Computed values

Within r²SCAN (Freysoldt), vacancy (CN = 4 site) neighboring Sn and Sc in HfO₂ (polar phase, Δμ(O) = −3 eV) is found to have a thermal ionization energy of the first trapped electron of 2.42 eV, an E_rel (first electron) of 1.41 eV, an optical depth of the first trapped electron of 3.83 eV and a BE of 0.862 eV.